Simulation summary

* ordered Ge$_{1.5}$Si$_{1.5}$N$_4$ (R$\bar{3}$m, rhombohedral): GGA-PBEsol V/N 9.1 Å³/atom